crystal & case & method & remark & result \\
\hline
hydroxyl-covered m-HfO$_2$($\bar{1}$11) with terminal OH at 2.3/nm², bridging OH at 2.3/nm² and H$_2$O at 2.3/nm² & N atom (in C6H18N3Zr; bonded to 2 C and Zr, and to Hf of the surface) of the adsorbed product of the step O-H* + Zr(NMe2)4 → O-Zr(NMe2)3* + HNMe2, adsorbate coverage of 0.76 per nm² & r2SCAN on r2SCAN+rVV10 geometries & the product may have lower forms & Bader atomic charge q(N) in the electronic ground state -1.30 e; Bader charge of N with the core hole (hole charge included) -1.22 e; number of electrons gained by the adsorbate on core-hole formation from Bader analysis, which overestimates the charge transfer 0.20 \\
bare GaN (10$\bar{1}$0) substrate & surface N atom (bonded to 3 Ga, and to Ge of the adsorbate; level with the adsorbate-free surface's top heavy atom) beside reacted GeH4 (split into GeH3 (on N) and H (on Ga)), adsorbate coverage of 1.01 per nm² & r2SCAN on r2SCAN+rVV10 geometries & other products may be lower & Bader atomic charge q(N) in the electronic ground state -1.59 e; Bader charge of N with the core hole (hole charge included) -1.34 e \\